First-principles data

With DFT-r2SCAN, we obtain for Cd2SnGeP3As (P1) an average volume per atom of 25 Å³ per atom.
With DFT-PBEsol, we obtain for La2Pd2In (P4/mbm) an average volume per atom of 24 Å³ per atom.